Calculated properties

crystal; space group; functional; remark; result
La6GeTe3S2; C2/m; HSE06; doubtful: it includes the strain energy of another functional's geometry; energy of formation -1.91 eV per atom
HfPt7; No. 12; HSE06; -; density of states within about 0.4 eV of the Fermi level 0.594 states/eV per atom